Simulation summary

amorphous HfO2 with 6.7 F per nm², surface Hf atom (bonded to 5 O and F, and to N of the adsorbate; 3.3 Å below the adsorbate-free surface's top heavy atom) beside intact adsorbed SiMe3(NMe2), coverage 0.84 per nm² | HSE06 ΔSCF on r2SCAN+rVV10 geometries (remark: its lab check passed, but had no case like this; one small patch, and a learned potential made the glass; the surface is metastable, as it has a lower form; its calibration, in a metal, may not carry over; less sure for a transition metal in a compound) | hafnium 4f7/2 ionisation energy referred to the adsorbate-free surface's vacuum level after calibration against a single measured line: 22.56 eV